Calculated properties

r2SCAN run on orthorhombic Y2ScPt2In3 (space group Amm2, no. 38) finished: occupation n_5s per In atom = 1.1, normalized first moment of the occupied In 5s projected density of states about EF = -5.77 eV, occupation n_5p per In atom = 2.2, normalized first moment of the occupied In 5p projected density of states about EF = -2.59 eV
r2SCAN+U run on cubic K4AgNp3O12 (space group Im-3m, no. 229) finished: occupation n_5f per Np atom = 3.6, normalized first moment of the occupied Np 5f projected density of states about EF = -1.94 eV, occupation n_2p per O atom = 4.6, normalized first moment of the occupied O 2p projected density of states about EF = -2.63 eV